crystal & case & method & remark & core-level C 1s binding-energy shift (relative to C bonded to 3 H and Si in gaseous SiMe2Cl2) [eV] & initial-state part of the C 1s shift (relative to C bonded to 3 H and Si in gaseous SiMe2Cl2) [eV] & final-state (screening) part of the C 1s shift (relative to C bonded to 3 H and Si in gaseous SiMe2Cl2) [eV] \\
\hline
a-HfO$_{2}$ with OH coverage of 6.7 nm⁻² & C atom (bonded to 3 H and Si; one of 2 alike) of intact adsorbed SiMe2Cl2, 0.84 nm⁻² coverage & r²SCAN ΔSCF on r²SCAN+rVV10 geometries & not checked against measurements; one small patch, and a learned potential made the glass; at best metastable, as a reacted form is lower; a bond of the surface opens & -1.58 & -0.50 & -1.08 \\